DFT results

We ran MACE-MPA-0+D3(BJ) (machine-learned potential) on zinc blende AlP (F-43m) and found that its empirically predicted hardness HV is 6.601 GPa, its vL (polycrystal) is 8.183 km s⁻¹, its isotropic aggregate VS is 4.276 km s⁻¹ and its Debye temperature derived from elastic moduli is 523.6 K. In experiments on it, the Vickers hardness is 9.4 GPa (zincblende) and the Debye temperature is 687 K (300 K).